When rock-salt MnO [Fm-3m] (transition: Néel) is calculated with r²SCAN linear response, the spin-wave bandwidth (linear response) is 46 meV.

We ran r²SCAN linear response on Sr3TiTcO7 [I4mm] and found that its spin-wave bandwidth (linear response) is 247 meV, its paramagnetic Curie temperature θp from linear-response theory is -1092 K and its spin-wave velocity vsw from linear-response theory is 105.7 km s⁻¹.

When KLuCo2O5 [P4/mmm] is calculated with r²SCAN linear response, the spin-wave bandwidth (linear response) is 251 meV, the paramagnetic Curie temperature θp from linear-response theory is -1760 K and the spin-wave velocity vsw from linear-response theory is 81.2 km s⁻¹.

We ran r²SCAN linear response on NaLiCrAs [P4/nmm] and found that its spin-wave bandwidth (linear response) is 141 meV, its paramagnetic Curie temperature θp from linear-response theory is -1400 K and its spin-wave velocity vsw from linear-response theory is 49.0 km s⁻¹.

We ran r²SCAN linear response on KNiH3 [Pm-3m] and found that its spin-wave bandwidth (linear response) is 412 meV, its paramagnetic Curie temperature θp from linear-response theory is -1141 K and its spin-wave velocity vsw from linear-response theory is 138.4 km s⁻¹.